| crystal | symmetry | case | functional | energy relative to the C2/m order [meV/atom] |
|---|---|---|---|---|
| CdClI | P-1 | Cm order with 58% unlike pairs | r²SCAN+D3(BJ) | 13.52 |